First-principles data

PtAsF, 2D sheet | PET-OMat-S (machine-learned potential) (remark: without LO-TO splitting) | highest zone-center phonon: 316 cm-1